Ni₂Cr (space group Cmcm, orthorhombic) was studied in r2SCAN, where its mean Bader charge on chromium atoms equals 0.72 e and its mean Bader charge on nickel atoms equals -0.36 e.
Within r2SCAN, Fe₄Sc₃Si₄ (space group Immm, orthorhombic) is found to have a mean Bader charge on scandium atoms of 1.55 e, a mean Bader charge on iron atoms of -0.19 e and a mean Bader charge on silicon atoms of -0.98 e.
Within r2SCAN, MgVGe (space group P4/nmm) is found to have a mean Bader charge on magnesium atoms of 1.58 e, a mean Bader charge on vanadium atoms of 0.56 e and a mean Bader charge on germanium atoms of -2.14 e.
CuFeV (space group Cmcm, orthorhombic) was studied in r2SCAN, where its mean Bader charge on vanadium atoms equals 0.88 e, its mean Bader charge on iron atoms equals -0.51 e and its mean Bader charge on copper atoms equals -0.37 e.
HgK₂RbF₆ (space group P2₁/c, monoclinic) was studied in r2SCAN, where its mean Bader charge on rubidium atoms equals 0.91 e, its mean Bader charge on potassium atoms equals 0.90 e, its mean Bader charge on mercury atoms equals 1.59 e and its mean Bader charge on fluorine atoms equals -0.72 e.
Within r2SCAN, MgSr₂Si₂O₇ (space group P2₁/c, monoclinic) is found to have a mean Bader charge on strontium atoms of 1.66 e, a mean Bader charge on magnesium atoms of 1.75 e, a mean Bader charge on silicon atoms of 3.30 e and a mean Bader charge on oxygen atoms of -1.67 e.
Within r2SCAN+rVV10, NaZn(OH)₃·3H₂O (space group P1̄, triclinic) is found to have a mean Bader charge on sodium atoms of 0.89 e, a mean Bader charge on zinc atoms of 1.32 e, a mean Bader charge on oxygen atoms of -1.27 e and a mean Bader charge on hydrogen atoms of 0.60 e.
Within r2SCAN, Zn₁₇Er₂ (space group R3̄m, rhombohedral) is found to have a mean Bader charge on erbium atoms of 1.55 e and a mean Bader charge on zinc atoms of -0.18 e.
CaScMg (space group P4/nmm) was studied in r2SCAN, where its mean Bader charge on calcium atoms equals 0.93 e and its mean Bader charge on magnesium atoms equals -1.38 e.
SnRu₅Sc₆ (space group Immm, orthorhombic) was studied in r2SCAN, where its mean Bader charge on scandium atoms equals 1.49 e, its mean Bader charge on ruthenium atoms equals -1.57 e and its mean Bader charge on tin atoms equals -1.06 e.
TiMn₂Na₂S₆ (space group C2/m, monoclinic) was studied in r2SCAN, where its mean Bader charge on sodium atoms equals 0.86 e, its mean Bader charge on manganese atoms equals 1.35 e, its mean Bader charge on titanium atoms equals 1.91 e and its mean Bader charge on sulfur atoms equals -1.05 e.
TiMg₁₄Y (space group Pm, monoclinic) was studied in r2SCAN, where its mean Bader charge on yttrium atoms equals 0.95 e, its mean Bader charge on magnesium atoms equals 0.12 e and its mean Bader charge on titanium atoms equals -2.61 e.